First-principles data

With GGA-PBEsol, we obtain for Pt4GeSi3 (Pmn2_1, orthorhombic) (+2.4% biaxial strain in the (010) plane) an average volume per atom of 15.6 Å³/atom. Calculations on CuGeSb2S5 (P3m1, trigonal) with rev-vdW-DF2 yield an average volume per atom of 20.7 Å³/atom. With r2SCAN meta-GGA, we obtain for TiSiO4 (Cmmm, orthorhombic) an average volume per atom of 9.1 Å³/atom. Calculations on SrAl2PbO6 (P4/mmm, tetragonal) with GGA-PBEsol yield an average volume per atom of 10.7 Å³/atom.